DFT results

Si(100)-(2×1):Cl with one Cl on each dimer atom, etch step (*Si)2(*SiCl)SiCl + Cl(g) → (*Si)(*SiCl)SiCl2 + *Si• (Cl• breaking the Si-Si back bond; biaxially strained by +2%), A = 1.23 nm² per surface cell by HSE06-D3(BJ)//r²SCAN+rVV10 (remark: not checked against measurements; without the halogen atom's spin-orbit coupling) -> E_ads of the reactant prior to reaction (more negative = stronger binding) -0.23 eV, reaction energy referenced to the separated reactants -1.51 eV
unpassivated clean AlN(11-20) surface, reaction Mg(C5H5)2(g) → MgC5H5* + C5H5* (dissociative adsorption; MgC5H5 goes to the N atom and C5H5 to the Al atom) at two top atoms that face each other across a trough (bare Al and bare N), lateral cell area of 1.07 nm² by HSE06-D3(BJ)//r²SCAN+rVV10 (remark: not checked against measurements; crowded by its periodic images) -> adsorption energy before reaction, E(adsorbed) − E(separated) -2.33 eV
clean InN(000-1) with a 2×2 In-adatom reconstruction, reaction GeH4(g) → GeH3* + H* (dissociative adsorption; GeH3 goes to the In adatom and H to the N rest atom) at an adatom and the nearest rest atom (bare In and bare N), lateral cell area of 1.30 nm² by RPBE//r²SCAN+rVV10 (remark: not checked against measurements) -> adsorption energy before reaction, E(adsorbed) − E(separated) 0.13 eV, energy of reaction, from isolated reactants to product -2.76 eV
hydroxylated α-cristobalite SiO2(101) (single silanols, 4.9 OH/nm²), reaction O-SiCl3* + H2 → O-SiHCl2* + HCl (co-reactant's ligand exchange; following O-H* + SiCl4 → O-SiCl3* + HCl; the grafted Si is bonded to one O of the surface), lateral cell size 1.63 nm² by HSE06-D3(BJ)//r²SCAN+rVV10 with a ωB97M-V cluster correction (remark: not checked against measurements) -> E(pre-reaction complex) − E(surface) − E(gas-phase reactant) -0.08 eV, ΔE_rxn (separated reactants → separated products) 0.86 eV, relative energy of the adsorbed product state before desorption (separated reactants = 0) 0.65 eV, ΔE for desorption of the volatile product 0.21 eV
bare β-Si3N4(0001), etch step *Si + *NH2 + HBr(g) → *Si-Br + NH3(g) (HBr turning NH2 into NH3; once the site has reacted with 2 HBr), 1.50 nm² cell by rev-vdW-DF2//r²SCAN+rVV10 (remark: not checked against measurements; the surface is metastable, as it has a lower form) -> E_ads = E(surface + reactant) − E(surface) − E(reactant) -0.83 eV, relative energy of the adsorbed product state (separated reactants = 0) -2.07 eV
W(110), with half a layer of O in threefold hollows (2×1), reaction SiH3(NiPr2) → SiH3* + NiPr2* (dissociative adsorption), 1.13 nm² cell by RPBE//r²SCAN+rVV10 (remark: not checked against measurements) -> adsorption energy before reaction, E(adsorbed) − E(separated) 0.22 eV, energy of reaction, from isolated reactants to product 1.99 eV, reaction energy ΔE, separated reactants → product, at the most favorable site found 1.03 eV
clean wurtzite ZnO(10-10) surface, reaction GaMe3 → GaMe2* + Me* (dissociative adsorption), lateral cell area of 1.34 nm² by r²SCAN+rVV10 (remark: not checked against measurements) -> adsorption energy before reaction, E(adsorbed) − E(separated) -1.78 eV, energy of reaction, from isolated reactants to product -1.85 eV
bare Co(0001), reaction Si2H6 → SiH3* + SiH3* (dissociative adsorption), 0.84 nm² cell by r²SCAN+rVV10 (remark: not checked against measurements) -> adsorption energy before reaction, E(adsorbed) − E(separated) -3.61 eV, energy of reaction, from isolated reactants to product -3.43 eV